Computed values

the gas-phase ligand exchange ReF6 + Al(CH3)2Cl → ReClF5 + Al(CH3)2F by r2SCAN-D4//ωB97X-D3(BJ) (remark: not checked against measurements; strong spin-orbit coupling is left out) => enthalpy of TS 1 of 2 at 298 K relative to the separated reactants, doublet surface -9.9 kJ/mol